Calculated properties

Formula  Space group  System  Method  Remark  Result
orthorhombic Mo1 Nb1 O5  Amm2, no. 38  (001)-plane biaxial strain: -1.5%  GGA-PBE  doubtful  largest local spin magnetic moment μ_spin 0.201 μB
cubic Ag1 Na3 O1  Pm-3m, no. 221  -2.4% biaxial (001) strain at constant perpendicular cell length  DFT-LDA  -  strain-induced change in total energy 6.786 meV/atom; average in-plane stress (σxx + σyy)/2 (tensile > 0) -2.548 GPa
SnGeO4  I-4m2  -  GGA-PBE  -  atomic volume 12.6 Å^3/atom
trigonal Ag1 La1 O1 Se1  P3m1, no. 156  -  r2SCAN+D3(BJ)-ATM  without LO-TO splitting  highest optical phonon frequency at Γ 295 cm⁻¹
monoclinic Pt1 S4 Ti1  P2/m, no. 10  using the ZrPtS4 cell parameters  rev-vdW-DF2  -  average nearest-neighbor distance 2.431 Å; mean distance d_avg of the 6 nearest atoms from the Ti site 2.464 Å
NiFe  R-3m  +1.5% biaxial strain in the (0001) plane  GGA-PBEsol  doubtful  strain-induced change in total energy 6.024 meV/atom
hexagonal Re1 S8 Ti3  P-6m2, no. 187  -  r2SCAN+rVV10  -  largest local spin magnetic moment μ_spin 0.393 μB
Co3Ni2Si10  Immm  +1.2% uniaxial strain along [100]  GGA-PBE  -  longest Ni bond length in the first coordination shell 2.378 Å; ⟨ε⊥⟩ -0.329 %
Mo1 Se1 Te1  -  sheet  DFT-LDA  doubtful: it includes the strain energy of another functional's geometry  formation energy -0.36 eV/atom
Bi1 S3 Sb1  -  sheet, uniaxial strain εyy = -0.75%, y in-plane and ⊥ shortest lattice vector  HSE06@PBE  doubtful  IP 6.33 eV
monoclinic Ge2 Ir1 Pt3 Si2  Pm, no. 6  (001)-plane biaxial strain: +2%  PET-MAD-S 1.6 (machine-learned potential)  -  strain-induced change in total energy 9.646 meV/atom; average in-plane stress (σxx + σyy)/2 (tensile > 0) 4.660 GPa
monoclinic ordered NiSi0.25Ge0.75  P2_1/m, no. 11  +1.6% biaxial (010) strain at constant perpendicular cell length  DFT-LDA  -  average nearest-neighbor distance 2.307 Å; shortest Ni–neighbor distance in the first coordination shell 2.270 Å; longest Ni bond length in the first coordination shell 2.807 Å